Calculated properties

r2SCAN + spin-orbit coupling predicts that GeTe2 in I-42d, tetragonal (remark: The undoped crystal's own electrons and holes change the coefficient by 10 μV/K or more up to 10¹⁹ per cm³ at 600 K and up to 10²⁰ at 900 K, and the second set's often at heavier doping and lower temperature too. Those values, of which some even have their sign reversed, hang on the gap, and on giving electrons and holes the same relaxation time. r2SCAN usually makes a gap too narrow. HSE06 gives these bands a gap of 0.61 eV) has an intrinsic carrier concentration at 300 K of 8.1e+16 cm^-3, an intrinsic carrier concentration at 600 K of 2.8e+18 cm^-3 and an intrinsic carrier concentration at 900 K of 1.4e+19 cm^-3.